First-principles data

compound; symmetry; case; method; remark; result
Y2Sc2ZrP3; P2_1/m; -; r²SCAN+rVV10; -; "calculated density 4.49 g/cc; ΔE vs. competing phases 171 meV/atom; cohesion energy 5.45 eV per atom; density of states at the Fermi level 0.58 per eV per atom"
TeO2; P2_1/c; (100) surface plane; r²SCAN+D4; -; surface energy per unit area 0.26 J/m²
TmTe; P63/mmc; -; r2SCAN; 4f moments left out; net magnetic moment μ 0.23 μB/atom
MgIn2Sn2Sb2; R-3m; (10-14) surface plane; r2SCAN; -; surface energy per unit area 0.49 J/m²
Fe2SeS2; Cc; -; r²SCAN+rVV10; -; volume 21.5 Å^3/atom
SiOI2; Pna2_1; -; r2SCAN; -; B0 5 GPa
YSc3Fe6Si2; P3m1; spins: c; HSE06 with spin-orbit coupling, spins along c; -; "HSE06 band gap including spin–orbit coupling 0.00 eV; signed inversion gap at the HSE06 level (positive if normal, negative if inverted) -0.15 eV"
BaSr7Ti4Tc4O24; P4/mmm; -; HSE06; -; calculated Eg 2.55 eV
YAu3O6; I41/a; -; r2SCAN; -; "calculated density 9.50 g/cc; ΔE vs. competing phases -7 meV/atom; cohesion energy 4.26 eV per atom"
Al2HfSe5; Cmcm; -; r²SCAN+rVV10; -; net magnetic moment μ 0.00 μB/atom
BaLaV2O6; P4/mmm; (201) surface; r2SCAN; -; E_vac − EF 2.78 eV
Cu4(SO4)Te; P4/n; -; PET-MAD, harmonic, on a structure that the potential relaxed and DFT didn't; -; "lowest Γ-point optical phonon frequency from a machine-learned potential (negative if imaginary) 48 1/cm; highest Γ-point phonon frequency without LO-TO splitting (machine-learning potential) 1099 1/cm; lowest phonon frequency at cell-doubling wavevectors from a machine-learning potential (negative if imaginary) 31 1/cm; largest imaginary phonon frequency from a machine-learning potential (given as negative, 0 if none) 0 1/cm; maximum phonon frequency (machine-learning potential) 1117 1/cm; mean phonon frequency ⟨ω⟩ (MLIP) 329 1/cm"
Cu2Co3O5; Pc; -; r²SCAN+U; -; energy of the lowest non-ferromagnetic order relative to the ferromagnetic state -120 meV per magnetic atom
CaTiP2O6; P2_1; -; r²SCAN+U; -; "calculated density 3.17 g/cc; ΔE vs. competing phases 75 meV/atom"
CsRbPa2Te6; Fm-3m; -; r2SCAN; -; "modulus of elasticity in shear 20 GPa; Young's modulus 51 GPa"
In7Ge3; P-3m1; -; PBEsol; -; formation energy per atom 0.05 eV per atom
NbBi2Sb; P1; -; r²SCAN+rVV10; -; volume 28.9 Å^3/atom
W3Mn2B4; Imm2; -; r2SCAN; -; calculated Eg 0.00 eV
CdOI2; P2_1/c; -; r²SCAN+rVV10; -; "calculated density 5.56 g/cc; ΔE vs. competing phases 37 meV/atom; cohesion energy 2.42 eV per atom"
NbN; Fm-3m; (100) surface plane; r2SCAN; -; surface energy per unit area 1.22 J/m²
LiVF3; R3c; -; r²SCAN+U; -; "calculated density 3.51 g/cc; ΔE vs. competing phases 23 meV/atom"
GeAs2Se5; P4/mmm; -; r²SCAN+rVV10; -; volume 21.5 Å^3/atom
AuVCl6; Cmcm; -; r²SCAN+U+rVV10; -; "largest atom-resolved magnetic moment 1.69 Bohr magnetons; μ_0M_s 0.00 T; absolute spin polarisation at the Fermi level 0.00 %"
ZrNiAg2; Cmcm; compare: mixture; BEEF-vdW; -; "BEEF-vdW formation energy -0.215 eV per atom; σ(ΔEf) over the BEEF-vdW ensemble 0.045 eV per atom; ensemble spread of the energy of decomposition into competing phases 20 meV/atom; ensemble probability of stability against decomposition into its competing phases 18 %"